[r²SCAN] Sr3UN4 (space group P2/c, No. 13): formation enthalpy = -1.3 eV per atom
[r²SCAN] La2RuAgZn (space group P21/m, No. 11): formation enthalpy = -0.3 eV per atom
[r²SCAN] TaMnB (space group Pmma, No. 51): formation enthalpy = -0.6 eV per atom
[r2SCAN+U] quadruple perovskite Cu3Mn4ThO12: formation enthalpy = -2.0 eV per atom
[r²SCAN] Ti5Mn4Pd (space group P4/mmm): formation enthalpy = -0.2 eV per atom
[r²SCAN] ScCo3GeC (space group P6/mmm, No. 191): formation enthalpy = -0.3 eV per atom
[r2SCAN+rVV10] C12H12O4 (space group C2/m): formation enthalpy = -0.1 eV per atom
[r²SCAN] CaNi2Cu10 (space group Fmmm, No. 69): formation enthalpy = 0.0 eV per atom